| formula | space group | method | remark | result |
|---|---|---|---|---|
| WTiS2Te2 | P-6m2, #187 | HSE06 | - | net moment 0.01 μB/atom |
| AlReGe | P4/nmm, #129 | PBEsol | without LO-TO splitting | top optical phonon 416 cm-1 |